Calculated properties

With AM05, we obtain for iron (Fm-3m) a bulk modulus B of 317 GPa. In the lab, Fe (α, Im-3m) shows a bulk modulus of 172 GPa (293 K).
With DFT (PBEsol), we obtain for Cs2NaYCl6 (Fm-3m) a bulk modulus B of 21 GPa.
With DFT (PBEsol), we obtain for ordered In0.25Ga0.75Sb (P3m1) a bulk modulus B of 48 GPa.
With MACE-MPA-0 (machine-learned potential), we obtain for lead metastannate (Pm-3m) (fixed BaSnO3 cell) a bulk modulus B of 111 GPa.
With DFT-LDA, we obtain for ordered AlTe0.5Se0.5 (P63mc) a bulk modulus B of 29 GPa.
With DFT (PBEsol), we obtain for Sc3PbC (Pm-3m) a bulk modulus B of 105 GPa.
Calculations on AuZnGa (F-43m) with DFT-LDA yield a bulk modulus B of 110 GPa.
With PET-OMat-S (machine-learned potential), we obtain for GaRu3C (Pm-3m) a bulk modulus B of 241 GPa.
Calculations on VTaC2 (P4/mmm) with SevenNet-l3i5 (machine-learned potential) yield a bulk modulus B of 318 GPa.
Calculations on Mg4SnSiO8 (F-43m) with MACE-MPA-0+D3(BJ) (machine-learned potential) yield a bulk modulus B of 166 GPa.
With PET-MAD-S 1.6 (machine-learned potential), we obtain for AlB2-type yttrium disilicide (fixed YGa2 cell) a bulk modulus B of 64 GPa.
Calculations on cubic zirconium oxide (Fm-3m) with r2SCAN meta-GGA yield a bulk modulus B of 257 GPa. As measured, ZrO2 (cubic, Fm-3m) has a bulk modulus of 239 GPa (film, nanostructure, nanocrystalline, 5-10 nm grains, stabilizer-free, derived from indentation, nanoindentation).
Calculations on fcc titanium with RPBE yield a bulk modulus B of 104 GPa. In experiments on Ti (hcp, P63/mmc), the bulk modulus is 107.3 GPa (single crystal, 298 K, adiabatic).
With DFT (PBEsol), we obtain for Cs3Bi (Fm-3m) a bulk modulus B of 10 GPa.
With MACE-MPA-0 (machine-learned potential), we obtain for ordered AgGa0.5Al0.5O2 (P-6m2) a bulk modulus B of 148 GPa.
With PET-OMat-S (machine-learned potential), we obtain for Fe3Pt2Pd3 (P-4m2) a bulk modulus B of 142 GPa.
With SevenNet-l3i5 (machine-learned potential), we obtain for Ga2CO (P-6m2) a bulk modulus B of 166 GPa.
With DFT (PBEsol), we obtain for ordered Ga0.5Al0.5P (R3m) (fixed GaAlAs2 cell) a bulk modulus B of 46 GPa.
Calculations on In4GaAlP6 (P3m1) with PET-MAD-S 1.6 (machine-learned potential) yield a bulk modulus B of 69 GPa.
With PET-MAD-S 1.6 (machine-learned potential), we obtain for BaAlGe (P-6m2) a bulk modulus B of 51 GPa.
With MACE-MPA-0 (machine-learned potential), we obtain for ScCu2AlO4 (C2/m) a bulk modulus B of 149 GPa.
With MACE-MPA-0 (machine-learned potential), we obtain for Ru2PtNi (P2/m) a bulk modulus B of 268 GPa.
With DFT (PBE), we obtain for ScGaSi2O7 (C2) a bulk modulus B of 160 GPa.
With PET-MAD-S 1.6 (machine-learned potential), we obtain for In3PAs2 (P3m1) a bulk modulus B of 59 GPa.
With rigid-ion Morse (force field), we obtain for ordered Mg0.5Zn0.5SnO3 (Cm) a bulk modulus B of 91 GPa.
Calculations on ZrNbC2 (P4/mmm) with DFT (PBEsol) yield a bulk modulus B of 277 GPa.
Calculations on Mn3IrAl3Sn (P-6m2) with MACE-MPA-0 (machine-learned potential) yield a bulk modulus B of 102 GPa.
Calculations on Cd7HgSe6Te2 (Amm2) with PET-OMAD-S (machine-learned potential) yield a bulk modulus B of 48 GPa.
With DFT (PBEsol), we obtain for LaAgO2 (R-3m) a bulk modulus B of 102 GPa.
With MACE-MPA-0 (machine-learned potential), we obtain for Ga2AlN2As (P3m1) a bulk modulus B of 96 GPa.
Calculations on tin(IV) nitride (P31c) with PET-OMAD-S (machine-learned potential) yield a bulk modulus B of 127 GPa. As measured, Sn3N4 (γ, spinel, Fd-3m) has a bulk modulus of 149 GPa (equation of state).
With DFT (PBE), we obtain for Cd3SSeTe (P3m1) a bulk modulus B of 43 GPa.